Calculated properties

Compound  Symmetry  Method  Formation energy [eV per atom]
La2Y2O  P4/mmm  r2SCAN+rVV10  -1.26
YSc15In32O72  P3  r2SCAN  -2.48
Zr3Co  Cmcm  r2SCAN  -0.14
4Ha-tantalum(IV) selenide  -  r2SCAN+D4  -0.94
BiSb7Te12  C2/m  r2SCAN+D4  -0.15
dichromium carbide  Pnnm  PBEsol  -0.17
Ti3Rh2Cd3  P-62m  r2SCAN  -0.42
TiW3  Immm  r2SCAN  -0.06